We ran RPA@PBEsol//r²SCAN+rVV10 on SiMe3(NMe2) adsorbed on α-cristobalite SiO2(101) with 4.9 F per nm² (coverage 0.61 per nm², intact) (remark: not checked against measurements) and found that its adsorption energy (negative if bound) is -0.32 eV.

When TiI4 adsorbed on H-terminated Si(100)-(2×1) with one H per dimer atom (coverage 0.85 per nm², intact) is calculated with r²SCAN+rVV10 (remark: not checked against measurements), the adsorption energy (negative if bound) is -0.45 eV.

When tricarbonyl(1,3-cyclohexadiene)ruthenium adsorbed on amorphous HfO2 with 6.7 OH per nm² (coverage 0.84 per nm², intact) is calculated with ωB97M-V//r²SCAN+rVV10 (remark: not checked against measurements; one small patch, and a learned potential made the glass), the adsorption energy (negative if bound) is -1.13 eV.

When atomic H adsorbed on Ru(0001), with a full layer of H in fcc hollows (coverage 0.99 per nm²) is calculated with vdW-DF2 (remark: not checked against measurements), the adsorption energy (negative if bound) is -1.97 eV and the adsorption energy (against half a free H2 molecule) is 0.48 eV.

When Cl* on a-Al2O3, OH density 7.2 nm⁻² (coverage 0.90 per nm²) is calculated with HSE06-D3//r²SCAN+rVV10 (remark: not checked against measurements; one small patch, and a learned potential made the glass; the surface is metastable, as it has a lower form; a bond of the surface opens), the adsorption energy (negative if bound) is -0.97 eV and the adsorption energy (against half a free Cl2 molecule) is 0.35 eV.

When tBuNH2 adsorbed on bare Mo(110) (coverage 0.89 per nm², intact) is calculated with rev-vdW-DF2 (remark: the same calculation in r2SCAN+rVV10 missed its lab check), the adsorption energy (negative if bound) is -1.34 eV.

When AlMe3 adsorbed on β-Si3N4(10-10) with 4.5 NH2 and 4.5 NH per nm² (coverage 0.76 per nm², intact) is calculated with rev-vdW-DF2//r²SCAN+rVV10 (remark: not checked against measurements; counts from the monomer, though the vapour can be largely dimers), the adsorption energy (negative if bound) is -1.45 eV.